Within r²SCAN+rVV10, hexagonal C2 Cr1 Sc1 (space group #194) is found to have a calculated band-gap energy of 0.0 eV. Within HSE06 hybrid DFT, trigonal yttrium fluoride (space group #164) is found to have a calculated band-gap energy of 9.9 eV.